Calculated properties

At the PET-OMAD-S (machine-learned potential) level, AlAg₂BaS₄ (I222, orthorhombic) shows a B_0 of 56 GPa. According to PET-OMAD-S (machine-learned potential), GaNaSiO₄ (I4̄, tetragonal) has a B_0 of 51 GPa. At the PET-OMAD-S (machine-learned potential) level, NaCl-type tin arsenide shows a B_0 of 69 GPa. According to GGA-PBEsol, SnCaP₂O₈ (C2/m, monoclinic) has a B_0 of 73 GPa.